We ran DFT-r2SCAN on Pb3O4 (Pbam, #55) and found that its K_0 is 44 GPa. We ran r2SCAN+rVV10 on K2TeS3 (P21/c, #14) and found that its K_0 is 15 GPa. We ran r2SCAN+U on Gd2W2O7 (I41/a, #88) and found that its K_0 is 199 GPa. When SrCuAu4Zn2 (R-3m, #166) is calculated with DFT-r2SCAN, the K_0 is 82 GPa.